First-principles data

r2SCAN+SOC predicts that MoSi2-type Ti₂Pd has a density of states within about 0.2 eV of the Fermi level of 0.580 states/eV per atom and a mean Fermi velocity of 4.432 10⁵ m/s.